| crystal | symmetry | system | theory | remark | result |
|---|---|---|---|---|---|
| TiCoCu2 | Pmmm | (110) surface plane, thickness t = 8.7 Å | PBEsol | doubtful | density of states within about 0.2 eV of the Fermi level 0.926 states/eV per atom; spin polarisation near the Fermi level -24.64 %; largest spin moment on one atom 0.967 μB |
| L12 AuCu3 | - | (111) surface plane, thickness t = 8.6 Å | PBE | doubtful | density of states within about 0.2 eV of the Fermi level 0.188 states/eV per atom |
| Hf4ZrC5 | C2/m | (100) surface, 18.9 Å film | PBEsol | - | density of states within about 0.2 eV of the Fermi level 0.322 states/eV per atom |
| TaSi2C2Sn | P3m1 | (11-20) surface, 7.8 Å film | PBE | - | density of states within about 0.2 eV of the Fermi level 0.337 states/eV per atom |
| CoNiSi2 | P21 | (001) surface, 13.3 Å film | AM05 | - | density of states within about 0.2 eV of the Fermi level 0.478 states/eV per atom |
| PdNiGeSi | P2_1/m | (010) surface plane, thickness t = 6.9 Å | r2SCAN | - | density of states within about 0.2 eV of the Fermi level 0.446 states/eV per atom |
| W4GaS8 | F-43m | (001) surface, 14.7 Å film | revPBE | - | density of states within about 0.2 eV of the Fermi level 0.436 states/eV per atom |
| tantalum monoboride | - | film with its surfaces parallel to the (110) planes, ≈11 Å thick, Ta → Zr substitution at the outermost Ta sites | PBEsol | - | density of states within about 0.2 eV of the Fermi level 0.451 states/eV per atom |